Computed values

## α-quartz SiO$_{2}$, S$_{O}$–Va$_{Si}$ complex, charge -1, spin 1/2, about C1 symmetry, nucleus: Si with 4 O at 1.58 to 1.65 Å, 3.23 Å from the atom with the most spin
r2SCAN on HSE06 geometries results
remark: this charge is never the stable one; the isotropic part lacks core polarization
²⁹Si isotropic hf coupling (A$_{xx}$ + A$_{yy}$ + A$_{zz}$)/3: 0.57 MHz
²⁹Si dipolar hyperfine coupling T (A∥ = a$_{iso}$ + 2T): -2.87 MHz

## ($\bar{1}$11) facet of monoclinic HfO$_{2}$ hydroxylated to 2.3 terminal and 2.3 bridging OH sites per nm², band of the antisymmetric Hf-O stretch of O bonded to three Hf and Mo (mixed with the Hf-O stretch of OH bonded to two Hf; the higher in wavenumber of 2 such; one mode per cell) at the reacting site after the step O-H* + MoF6 → O-MoF5* + HF, slab model with a cell area of 1.3 nm²
r2SCAN+rVV10 results
remark: other bonds also changed, which the equation doesn't show; the product may have lower forms; less sure, as it couples to atoms that were held
contrib. of named motion to band: 49 %

## 4H-SiC, S$_{C}$–O$_{i}$ complex, 4H polytype, charge +1, spin 1/2, on the quasi-cubic site of C, about C1 symmetry, nucleus: S with 4 Si at 2.17 to 2.30 Å, part of the defect, 5.59 Å from the atom with the most spin
HSE06 results
remark: this charge is never the stable one; the isotropic part lacks core polarization
A$_{iso}$(³³S): 0.56 MHz
³³S axial hyperfine coupling constant b (where A∥ = a + 2b): 0.14 MHz

## hydroxyl-covered monoclinic ZrO$_{2}$($\bar{1}$11) with a bridging OH density of 4.5 × 10¹⁴ cm⁻², C atom (bonded to 3 H and C; one of 2 alike) of intact adsorbed ZnEt2, at a coverage of 0.75/nm²
r2SCAN ΔSCF on r2SCAN+rVV10 geometries results
remark: not checked against measurements; a bond of the surface opens
C 1s binding energy shift vs. C bonded to 3 H and C in gas-phase DEZ: -1.41 eV
initial-state part of the C 1s shift (relative to C bonded to 3 H and C in gaseous ZnEt2): -0.27 eV
final-state contribution to the C 1s core-level binding-energy shift relative to C bonded to 3 H and C in gas-phase ZnEt2: -1.14 eV